{"compound": "amorphous ternary oxide containing gallium and zinc in a mole ratio of 2 to 1", "system": "O atom (bonded to 1 Ga and 2 Zn; 3.33 Å from the defect) at interstitial H (charge -1; as a hydroxyl; nearest metals Ga at 2.4 Å, Zn at 2.5 Å, Ga at 2.7 Å, Zn at 2.8 Å and Ga at 2.9 Å)", "method": "r2SCAN", "remark": "not checked against measurements; a learned potential made the glass; metals trap two of the electrons; includes a lasting rearrangement of the glass; without the cell's charged background, about 0.2 eV higher per unit of positive charge; with the core hole its sign may differ", "initial-state O 1s binding energy relative to the average for oxygen in the defect-free film [eV]": -0.56, "O 1s binding energy shift in the initial-state approximation, relative to the same atom without the defect [eV]": -0.45}
{"compound": "MgZnO2 (Pmc21) with Ce on 6.25% of the Mg sites (1.3×10²¹ cm⁻³)", "system": "ordered alloy, periodic array of neutral dopants, at the undoped r2SCAN lattice, no spin-orbit coupling", "method": "LAK on r²SCAN geometries", "remark": "not checked against measurements", "fraction of the conduction band edge state on cerium [%]": 3.6, "CB edge exchange splitting (minority spin minus majority spin) [eV]": 0.019}
{"compound": "clean Pt(111)", "system": "Co atom (in C11H10Co2O5; bonded to 4 C, and to 2 Pt of the surface) of the adsorbed product of the step CCTBA → CO* + C11H10Co2O5* (CCTBA dissociates at its Co-C bond), areal coverage of 0.94 per square nanometer", "method": "r²SCAN ΔSCF on r²SCAN+rVV10 geometries", "remark": "not checked against measurements; the program warned about the relaxation's electronic state; the product may have lower forms; less sure for a transition metal in a compound", "core-level Co 2p3/2 binding-energy shift (relative to Co bonded to 5 C and Co in gaseous CCTBA, after adding the adsorbate-free surface's work function) [eV]": -2.20, "initial-state part of the Co 2p3/2 shift (relative to Co bonded to 5 C and Co in gaseous CCTBA, after adding the adsorbate-free surface's work function) [eV]": 0.22, "final-state (screening) part of the Co 2p3/2 shift (relative to Co bonded to 5 C and Co in gaseous CCTBA, after adding the adsorbate-free surface's work function) [eV]": -2.42}
{"compound": "amorphous Zr2Al2O7", "system": "reaction Al-O + HCl → Al-Cl + H-O of one molecule with one Al-O bond, at one 1.83 Å bond picked for a low product, with the attacked Al bonded to 5 O, and the leaving O to 2 Al and 1 Zr at angles of 111° and 127° to the bond", "method": "r²SCAN+rVV10", "remark": "this method missed its lab check on reaction energies; a learned potential made the glass; other bonds change too; the search is unsure in glasses with a metal; the molecule splits at another bond first; the attacked bond doesn't fully break", "reaction free energy (25 °C, 1 bar of each gas) [eV]": 0.50, "reaction free energy (400 °C, 1 bar of each gas) [eV]": 1.12, "reaction free energy (900 °C, 1 bar of each gas) [eV]": 1.92}
{"compound": "MoO(acac)* → MoO* + acac* on Mo(321)", "system": "acac: acetylacetonate", "method": "RPBE//rev-vdW-DF2", "barrier height from the adsorbed reactant to the transition state [eV]": 0.21}
{"compound": "heavily carbon-doped AlAs (F-43m, 1.4×10²¹ dopant atoms/cm³ on 6.25% of the aluminum sites)", "system": "neutral dopants in a periodic supercell, undoped r2SCAN lattice parameters, without SOC", "method": "HSE06 on r²SCAN geometries", "remark": "not checked against measurements", "calculated intrinsic band gap of the host material [eV]": 2.085, "calculated Eg(doped) − Eg(undoped), taken between host-like band edges [eV]": -0.060}
{"compound": "amorphous In-Ga-Zn oxide (In:Ga:Zn = 4:2:3)", "system": "Ga atom (with a share of the trapped electrons; neighbours O at 1.89, 1.93 and 1.94 Å; nearest metal Zn at 2.68 Å; 1.66 Å from the defect) at an O vacancy holding one H (charge -1; as H on metal; the missing O was bonded to 1 In, 1 Ga and 2 Zn; nearest metals Ga at 1.7 Å, Zn at 1.9 Å, Zn at 1.9 Å, In at 2.6 Å and Ga at 3.2 Å)", "method": "HSE06 ΔSCF on r²SCAN geometries", "remark": "not checked against measurements; a learned potential made the glass; metals trap two of the electrons, and in HSE06 such forms are almost never as stable as charge +1; without the cell's charged background, about 0.2 eV higher per unit of positive charge", "Ga 2p chemical shift in binding energy, referenced to the average of all Ga sites in the defect-free film [eV]": -0.24}
{"compound": "MnCl2(10-14)", "system": "reaction Mn(CNCH3)* + 2 Cl* → Mn vacancy + MnCl2(CNCH3)(g) at a top Mn atom (originally bonded to 5 Cl), 1.58 nm² cell", "method": "r²SCAN+rVV10", "remark": "not checked against measurements", "ΔE_des of the etch product [eV]": 2.75}